Computed values

## a-SiO2 (4.1 OH/nm²), O atom (in C7H9O2Si; bonded to H and Si; accepting an H bond from O) of the adsorbed product of the step O-SiPh(OMe)2* + H2O → O-SiPh(OH)(OMe)* + MeOH (earlier: SiPh(OMe)3 binds at O-H and loses OMe as MeOH), coverage = 0.69/nm2
r2SCAN ΔSCF on r2SCAN+rVV10 geometries results
remark: not checked against measurements; one small patch, and a learned potential made the glass; the surface is metastable, as it has a lower form; the product may have lower forms
O 1s CLS relative to O coordinated to 2 H in an isolated H2O molecule: -0.80 eV
initial-state contribution to the O 1s core-level shift relative to O bonded to 2 H in gas-phase H2O: 1.20 eV
screening contribution to the O 1s binding energy shift with respect to O bound to 2 H atoms in gaseous H2O: -2.00 eV

## TaN (P-6m2, hexagonal), Ru diffusion by exchange with a vacancy, substitutional on the N site, paired with V_N
DFT-r2SCAN results
remark: this method missed its lab check; may not be converged with the cell's size
Q at fixed vacancy concentration: 1.78 eV